Calculated properties

Compound & Space group & Method & Result \\
\hline
NaAg$_{2}$OsCl$_{8}$ & P2/m & r²SCAN+rVV10 & average QTAIM atomic volume of Na 9.0 Å³; average QTAIM atomic volume of Ag 19.0 Å³; average QTAIM atomic volume of Os 13.3 Å³; average QTAIM atomic volume of Cl 27.6 Å³ \\
Ho2Te3 & Fddd & r²SCAN+rVV10 & average QTAIM atomic volume of Ho 17.1 Å³; average QTAIM atomic volume of Te 44.8 Å³ \\
Ca$_{2}$Pd$_{2}$Ag & Immm & DFT (r2SCAN) & average QTAIM atomic volume of Ca 14.4 Å³; average QTAIM atomic volume of Pd 27.2 Å³; average QTAIM atomic volume of Ag 25.9 Å³ \\
Zr4TiCo & P4/mcc & DFT (r2SCAN) & average QTAIM atomic volume of Zr 20.0 Å³; average QTAIM atomic volume of Ti 21.3 Å³; average QTAIM atomic volume of Co 19.5 Å³ \\
C$_{11}$H$_{12}$O$_{5}$ & Cc & r²SCAN+rVV10 & average QTAIM atomic volume of C 8.4 Å³; average QTAIM atomic volume of H 6.1 Å³; average QTAIM atomic volume of O 15.5 Å³ \\
AgPdO3 & Cmmm & DFT (r2SCAN) & average QTAIM atomic volume of Ag 15.2 Å³; average QTAIM atomic volume of Pd 11.4 Å³; average QTAIM atomic volume of O 10.7 Å³ \\
C$_{14}$H$_{17}$IO$_{3}$ & P-1 & r²SCAN+rVV10 & average QTAIM atomic volume of C 9.5 Å³; average QTAIM atomic volume of H 6.6 Å³; average QTAIM atomic volume of O 14.9 Å³; average QTAIM atomic volume of I 46.3 Å³ \\
Sr$_{2}$NBr & P6$_{3}$/mmc & r²SCAN+rVV10 & average QTAIM atomic volume of Sr 19.0 Å³; average QTAIM atomic volume of N 22.7 Å³; average QTAIM atomic volume of Br 35.9 Å³ \\